First-principles data

[HSE06 at r²SCAN's lattice] alpha-quartz SiO2 (P3221), S on O's site next to interstitial O, charge 0, C1 symmetry: O-Si bond distance at the defect site = 1.626 Å
[PBEsol at r²SCAN's lattice] Si, nearest-neighbor Al_Si–O_i pair, charge -1, C1 but nearly Cs symmetry: d(O–Si) at the defect (64-atom host supercell, 1 k-point) = 1.619 Å, d(Al–O) at the defect (64-atom host supercell, 1 k-point) = 1.720 Å
[r²SCAN+rVV10] Si0.5Ge0.5(100), with OH on each dimer's Si and H on its Ge, on alternate sides of the row, surface O atom (bonded to Si, and to Mo of the adsorbate; level with the adsorbate-free surface's top heavy atom) beside the adsorbed product of the step O-H* + MoO2Cl2 → O-MoO2Cl* + HCl, coverage 0.82 per nm² (remark: one random arrangement of the alloy; the product may have lower forms): d(O–Si) = 1.69 Å, r(O_surf–Mo_ads) = 1.83 Å